First-principles data

Crystal & Case & Theory & Remark & Distance between Pt and its 4 nearest C neighbours [Å] \\
\hline
cubic diamond (carbon) & substitutional Pt dopant ($\mathrm{Pt_{C}}$), defect charge +1, spin magnetic moment 1 μ$_B$ & r²SCAN & rough, as its electronic state depends on the k-points & 1.86 \\